Computed values

SevenNet-0 (machine-learned potential) predicts that ZnLiRbSe$_2$ (I$\bar{4}$m2) has an E$_f$ of -1.08 eV atom⁻¹. MACE-MPA-0+D3(BJ) (machine-learned potential) predicts that copper(I) dicyanamide (CuC$_2$N$_3$) (Cmcm) (remark: doubtful: it relaxed to a cell whose proportions differ from the given one's by over 8%) has an E$_f$ of 0.27 eV atom⁻¹. r2SCAN gives Ir3Si (P4/mmm) an E$_f$ of -0.16 eV atom⁻¹. Measurements on Ir3Si (I4/mcm) find a formation enthalpy of -36.7 kcal/mol (298 K). WC gives RhKS$_2$ (P$\bar{3}$m1) an E$_f$ of -0.82 eV atom⁻¹. MS-PBEl predicts that ZrSSe (P63mc) (remark: doubtful: it includes the strain energy of another functional's geometry) has an E$_f$ of -1.47 eV atom⁻¹. r2SCAN predicts that Sr2LaTaO6 (R-3) has an E$_f$ of -3.36 eV atom⁻¹. PET-MAD-S 1.6 (machine-learned potential) predicts that Al$_2$Cu$_2$S$_3$Te (C2) has an E$_f$ of -0.81 eV atom⁻¹. PET-MAD-S 1.6 (machine-learned potential) predicts that SnCdPb$_4$S$_6$ (P$\bar{3}$m1) has an E$_f$ of -0.66 eV atom⁻¹. HSE06 predicts that ZnCd$_2$MgS$_4$ (Pm) has an E$_f$ of -1.02 eV atom⁻¹. LDA gives SrMoF6 (P312) an E$_f$ of -3.23 eV atom⁻¹. LDA gives AgCdPt$_3$ (P2/m) an E$_f$ of -0.13 eV atom⁻¹. PBEsol predicts that W$_2$InYO$_8$ (P$\bar{3}$m1) has an E$_f$ of -2.33 eV atom⁻¹.